MnTeMoO6, chlorine substitutional on oxygen (Cl_{O}) (3-fold site) in a sheet, substituted fraction x = 1/24
functional: DFT-PBEsol
remark: not the ground state; doubtful: the run may have ended in a false, metastable or unconverged electronic or spin state
work function: 4.86 eV